Computed values

r2SCAN+D4 gives B2GaO6Sr (R-3) (+0.5% biaxial strain in the (0001) plane) a volume of 11.3 Å³ per atom.
r2SCAN+D3(BJ)+SOC gives famatinite (Cu3S4Sb) (+2% uniaxial strain along [100], other dimensions held) an average DOS within approximately ±0.2 eV of the Fermi level of 0.151 states/eV per atom, an energy difference ΔE with respect to the unstrained lattice of 2.433 meV per atom and a σ_uniaxial (tensile > 0) of 2.042 GPa.
GGA-PBEsol predicts that GaNi2Pd (P4/mmm) has a bulk modulus of 198 GPa.
r²SCAN predicts that In2N4ScY (P4/mmm) (+2.4% biaxial strain in the (001) plane) has a strain along the (001) plane normal of -1.720 %.
r2SCAN-L gives LiPbPtY (F-43m) a ΔEf of -0.75 eV atom⁻¹.
GGA-PBEsol gives Mn2B2Si (Cmmm) (-2.4% biaxial strain in the (001) plane, other dimensions held) (remark: without LO-TO splitting) an ω_max(Γ) of 1033 cm⁻¹.
r²SCAN predicts that LuNbS4 (C2/c) has a directional harmonic mean hole mass ⟨1/mh*⟩⁻¹ of 0.435 m_0.
r²SCAN gives Pb2CdSnTe4 (R3m) (-1% uniaxial strain along [0001]) (remark: without LO-TO splitting) an ω_max(Γ) of 129 cm⁻¹.
r²SCAN gives AsBiOSr4 (I4mm) (remark: doubtful) a directional harmonic mean hole mass ⟨1/mh*⟩⁻¹ of 0.328 m_0.
HSE06 predicts that AlMoNi6 (P4/mmm) has a ΔEf of -0.13 eV atom⁻¹.
Experiment gives ZnTe (cubic, F-43m) a band gap of 2.2 eV (298 K). RS-DDH+SOC gives ZnTe (I4/m) a computed bandgap of 2.01 eV.
SOGGA gives AgGe3Sr (I4mm) an average DOS within approximately ±0.2 eV of the Fermi level of 0.270 states/eV per atom.
GGA-PBEsol gives CdK2STe3Th (Pm) a ΔEf of -1.04 eV atom⁻¹.
HSE06 gives Cs4Na4PoTe3 (I4mm) a computed bandgap of 2.59 eV.
AM05 predicts that Cd3S4SeZn2 (R3m) (-1.5% uniaxial strain along [11-20]) has an energy difference ΔE with respect to the unstrained lattice of 1.127 meV per atom and a σ_uniaxial (tensile > 0) of -0.914 GPa.
DD-r2SCANH+SOC predicts that HfPtS8Sn2 (C2/m) has a computed bandgap of 1.77 eV.